Computed values

| Crystal | Symmetry | System | Theory | Remark | Result |
|---|---|---|---|---|---|
| Zn3HgSe4(11-20) slab | P3m1 | 4.1 Å film | N12 | - | IP 5.7 eV |
| Rh2BaB2 | I4/mmm | - | r2SCAN meta-GGA | - | enthalpy of formation -0.6 eV/atom |
| Au2Sb(11-20) slab | P63/mmc | 10.4 Å film | HSE12s | doubtful | DOS near EF (about ±0.2 eV) 0.469 states/eV per atom |
| Ge8S3SeTe4 | P1 | V_Te (q = 0) (site 3 of 4), 32-atom cell | HSE06 hybrid DFT | - | theoretical HOMO-LUMO gap 0.064 eV |
| AlSb | Pa-3 | Hg substituting for Al, 1 in 16 | r2SCAN meta-GGA | - | ΔE_sub 0.7 eV |
| TiHf4S4Se6 | P3m1 | V_Hf (q = 0) (site 3 of 4), 45-atom cell | r2SCAN+D3(BJ) | - | mean outward relaxation of the nearest neighbours around the defect -0.224 angstrom; largest displacement magnitude among host-lattice atoms 0.893 angstrom |
| LaOsGe3 | I4mm | (100) surface, 13.2 Å film | r2SCAN+D3(BJ) | - | DOS near EF (about ±0.2 eV) 0.416 states/eV per atom |
| WTi2B2(100) slab | P4/mbm | 12.0 Å film | r2SCAN meta-GGA | - | E_surf 3.5 J/m² |
| spinel CdCr2S4 | Fd-3m | P substituting for S, 6.25% P | vdW-DF-cx | - | total spin moment ms of the cell 23 μ_B; largest on-site spin moment 2.882 μ_B |
| MoW2N3 | C2 | V_N (q = 0), 36-atom cell | HSE06 hybrid DFT | - | DOS near EF (about ±0.4 eV) 0.402 states/eV per atom |
| SrCaRh2Ge2 | P4mm | - | r2SCAN+D3(BJ)-ATM+SOC | - | DOS near EF (about ±0.4 eV) 0.558 states/eV per atom |
| Sn3Au | C2 | V_Au (q = 0) (site 3 of 3), 32-atom cell, Sn-rich | MACE-MPA-0 (machine-learned potential) | - | defect formation energy 0.4 eV |